In12GeSi12Se35 [Cm] was studied in r2SCAN+rVV10, where its bulk modulus equals 32 GPa.
Within r2SCAN+rVV10, Sr(HS2)(SH) [P2_1] is found to have a formation energy from the elements of -0.84 eV per atom.
ZrZn3 [Pm-3m] was studied in r²SCAN, where its formation energy from the elements equals -0.28 eV per atom.
Mg2VO3 [P-3m1] was studied in r2SCAN+U, where its bulk modulus equals 172 GPa.
AgAl7F24 [P-1] (without spin polarization) was studied in r2SCAN0, where its average volume per atom equals 10.8 A^3/atom.
Within r²SCAN, CaTiN2 [Pmmn] is found to have a shear modulus of 59 GPa and an E-modulus of 153 GPa.
Within r2SCAN, against HSE06's band edges, a copper interstitial defect in Al2WO6 [P4_2/mnm] is found to have an energy separation between the deepest defect level and the nearest band edge of 0.89 eV.
KCu4Sn2 [R-3m] was studied in r2SCAN+rVV10, where its area-weighted mean surface energy from the Wulff construction equals 0.79 J m-2, its fraction of the Wulff shape covered by the predominant {hkl} family equals 35 %, its flatness of the equilibrium crystal habit equals 1.55, its particle elongation (Gibbs–Wulff construction) equals 1, its sphericity of the equilibrium crystal shape equals 0.92 and its nanoparticle formation energy (size 5 nm) equals 0.078 eV per atom.
Within GGA-PBEsol, Zr4Ni3Ge [Pm] is found to have a bulk modulus of 144 GPa.
K2LiAlAs2 [P-4m2] was studied in HSE, where its calculated band-gap energy equals 1.21 eV.
Within r²SCAN, Pd3PtB2 [Pm] is found to have an average volume per atom of 12.8 A^3/atom.
Interstitial H in TiPtSi [F-43m] was studied in the study of a defect (r2SCAN+rVV10, against HSE06's band edges), where its energy of formation of the defect with the Fermi energy at the gap centre, in the growth limit that favours it equals 1.81 eV.
Hf4TiC4N [C2/m] was studied in r²SCAN, where its magnetic moment equals 0.00 μ_B/atom.
Y2ThGeON4 [I4/mcm] was studied in r²SCAN, where its shear modulus equals 111 GPa and its E-modulus equals 277 GPa.
The (310) surface of Ag3AlO4 [P-43n] was studied in r²SCAN (remark: perhaps lowered by a distortion), where its surface energy σ equals 0.78 J m-2.
Mg3Se2S [P6_3/mmc] was studied in r²SCAN, where its average volume per atom equals 19.6 A^3/atom.